crystal  space group  functional  remark  result
In2S2Se  No. 71  r²SCAN  doubtful  hole mass (harmonic mean over directions) 1.088 m_e
HgNaPS4  No. 82  r²SCAN+SOC  -  hole mass (harmonic mean over directions) 1.565 m_e
Sc2InAl2N5 (scandium indium aluminum nitride)  No. 160  GGA-PBEsol  -  hole mass (harmonic mean over directions) 0.623 m_e; shear modulus (Hill average) 141.8 GPa; Young's modulus (Hill average) 350.2 GPa; elastic constant C11 425.4 GPa; elastic constant C12 134.4 GPa
CsPbSb  R3m  TASK  -  hole mass (harmonic mean over directions) 0.434 m_e
AuAlS2 (gold aluminum sulfide)  No. 194  r²SCAN  -  hole mass (harmonic mean over directions) 0.632 m_e
ordered Mg0.5Hg0.5S  No. 115  TASK  -  hole mass (harmonic mean over directions) 0.548 m_e
Ga6ScAlO12 (gallium scandium aluminum oxide)  No. 148  r²SCAN  doubtful  hole mass (harmonic mean over directions) 2.327 m_e
ordered GaTe0.5S0.5  No. 12  rVV10  doubtful: the gap is so narrow that the bands may be inverted  hole mass (harmonic mean over directions) 0.126 m_e
half-Heusler NiZrGe  No. 216  LDA (VWN)  -  hole mass (harmonic mean over directions) 0.597 m_e
Ag2LaYSe4 (silver lanthanum yttrium selenide)  No. 10  MGGAC  doubtful  hole mass (harmonic mean over directions) 0.583 m_e
ordered Ga0.5Al0.5N  No. 156  GGA-PBEsol  -  hole mass (harmonic mean over directions) 0.685 m_e
SnGe2SiO8  No. 65  r²SCAN  -  hole mass (harmonic mean over directions) 1.415 m_e; shear modulus (Hill average) 145.8 GPa; Young's modulus (Hill average) 366.2 GPa; Poisson's ratio (Hill average) 0.256; longitudinal speed of sound in a polycrystal 8.563 km/s
AlCd2NO2  No. 36  MS1  doubtful  hole mass (harmonic mean over directions) 2.504 m_e
Ga2Te2S3  No. 12  LDA  doubtful  hole mass (harmonic mean over directions) 0.172 m_e
Hg2MgZn3S6 (mercury magnesium zinc sulfide)  No. 8  r²SCAN  -  hole mass (harmonic mean over directions) 0.437 m_e; highest zone-centre vibration of the computed cell 361.1 cm⁻¹; energy of mixing from HgZn2S3 and HgMg2S3 in the R3m structure 4.484 meV/atom
Mg3ZnSn2O8  R-3m  v2-sregTM  doubtful  hole mass (harmonic mean over directions) 1.915 m_e